Simulation summary

At the r2SCAN level, a Ga atom (bonded to 4 O; 3.66 Å from the defect) (the higher in shift of 2 such) at an O vacancy holding one H (charge +1; as H on metal; the missing O was bonded to 3 Ga and 1 Zn; nearest metals Ga at 2.1 Å, Zn at 2.2 Å, Ga at 2.4 Å, Ga at 2.5 Å and Ga at 3.1 Å) in low-density a-InGaZnO4 (ρ = 5.53 g/cm³) (remark: not checked against measurements; a learned potential made the glass; the structure isn't a minimum in HSE06; without the cell's charged background, about 0.2 eV higher per unit of positive charge; with the core hole its sign may differ) shows an initial-state Ga 1s core-level binding energy shift relative to the Ga average in the defect-free film of -0.02 eV and a defect-induced initial-state shift in the Ga 1s binding energy of the same atom of 0.20 eV.